Q: What does derived from G0W0 from HSE06 give for PbBa$_3$Cl$_4$F$_4$ [P4mm, no. 99]?
A: The G0W0 correction to the HSE06 band gap is 1.77 eV.

Q: What does derived from G0W0 from HSE06 give for Sn$_5$S$_6$ [P$\bar{1}$, no. 2] (start: HSE06)?
A: The G0W0 correction to the HSE06 band gap is 0.37 eV.

Task: estimate the derived from G0W0 from HSE06 result for In$_2$SrP$_2$ [P6$_3$/mmc, no. 194].
Answer: G0W0 correction to the HSE06 band gap 0.19 eV

Task: estimate the derived from G0W0 from HSE06 result for Ag$_2$RbBr$_3$ [Cmcm, no. 63].
Answer: G0W0 correction to the HSE06 band gap 1.14 eV

Task: estimate the derived from G0W0 from HSE06 result for Zn2TeSe [P-4m2].
Answer: G0W0 correction to the HSE06 band gap 0.49 eV

Task: estimate the derived from G0W0 from HSE06 result for BaNb$_2$O$_{11}$As$_2$ [R$\bar{3}$m, no. 166].
Answer: G0W0 correction to the HSE06 band gap 0.97 eV

Q: What does derived from G0W0 from HSE06 give for Pd2P2O7 [C2/c]?
A: The G0W0 correction to the HSE06 band gap is 1.42 eV.

Task: estimate the derived from G0W0 from HSE06 result for SnIn$_2$MgN$_4$ [I$\bar{4}$2m, no. 121].
Answer: G0W0 correction to the HSE06 band gap 0.36 eV

Q: What does derived from G0W0 from HSE06 give for CuLa$_4$LiO$_8$ [Cmmm, no. 65]?
A: The G0W0 correction to the HSE06 band gap is 0.80 eV.

Q: What does derived from G0W0 from HSE06 give for AlIn$_3$P$_4$ [I$\bar{4}$2m, no. 121]?
A: The G0W0 correction to the HSE06 band gap is 0.24 eV.

Task: estimate the derived from G0W0 from HSE06 result for Mg2ZnTe3 [Cmc21] (start: HSE06).
Answer: G0W0 correction to the HSE06 band gap 0.71 eV